Simulation summary

According to DFT-r2SCAN, Al and Si on each other's sites in Fe3Al2Si4 (Cmcm) (charge: 0) has an energy to exchange two nearby atoms of 0.39 eV.
According to DFT-r2SCAN, Ca and In on each other's sites in Ca2InN (Cmcm) (charge: 0) has an energy to exchange two nearby atoms of 1.63 eV.
According to DFT-r2SCAN, a pair of F_N and N_F antisite defects in Ba2FN (R-3m) (charge: 0) has an energy to exchange two nearby atoms of 0.85 eV.
According to DFT-r2SCAN, the As–V exchange defect in vanadium diarsenide (VAs2) (C2/m) (charge: 0) has an energy to exchange two nearby atoms of 3.97 eV.
According to DFT-r2SCAN, a pair of Cs_Mn and Mn_Cs antisite defects in C3CsMnN3S3 (P21/c) (charge: 0) (remark: ends as another defect, in which an exchanged atom lies far from the site that it was given) has an energy to exchange two nearby atoms of 1.45 eV.
At the DFT-r2SCAN level, a pair of Ba_Nd and Nd_Ba antisite defects in BaNd2O4 (Pnma) (charge: 0) shows an energy to exchange two nearby atoms of 1.47 eV.
At the r²SCAN+rVV10 level, a pair of Ga_S and S_Ga antisite defects in β-gallium(II) sulfide (charge: 0) (remark: ends as another defect, in which an exchanged atom lies far from the site that it was given) shows an energy to exchange two nearby atoms of 5.98 eV.
At the DFT-r2SCAN level, a pair of Al_Fe and Fe_Al antisite defects in Al6Fe (Cmcm) (charge: 0) shows an energy to exchange two nearby atoms of 1.52 eV.
At the DFT-r2SCAN level, a pair of Al_Sc and Sc_Al antisite defects in scandium aluminate perovskite (charge: 0) shows an energy to exchange two nearby atoms of 2.11 eV.
At the DFT-r2SCAN level, a pair of La_Ti and Ti_La antisite defects in orthorhombic La2O5Ti (charge: 0) shows an energy to exchange two nearby atoms of 3.15 eV.
At the DFT-r2SCAN level, a pair of Ba_In and In_Ba antisite defects in B3Ba3InO9 (R-3) (charge: 0) shows an energy to exchange two nearby atoms of 1.77 eV.
At the r²SCAN+rVV10 level, a pair of Mo_S and S_Mo antisite defects in 2H-molybdenum disulfide (charge: 0) shows an energy to exchange two nearby atoms of 8.57 eV.
According to DFT-r2SCAN, a pair of Ru_Si and Si_Ru antisite defects in Ru5Si3 (Pbam) (charge: 0) has an energy to exchange two nearby atoms of 1.01 eV.
At the DFT-r2SCAN level, a pair of Ag_Cu and Cu_Ag antisite defects in AgCu2O6Te (C2/c) (charge: 0) shows an energy to exchange two nearby atoms of 0.34 eV.
According to DFT-r2SCAN, Ba and Sr on each other's sites in BaSr3Ti4O12 (P4/mmm) (charge: 0) has an energy to exchange two nearby atoms of 0.09 eV.
At the r²SCAN+rVV10 level, Ba and Sn on each other's sites in BaSn2S5 (Pccn) (charge: 0) (remark: ends as another defect, in which an exchanged atom lies far from the site that it was given) shows an energy to exchange two nearby atoms of 3.36 eV.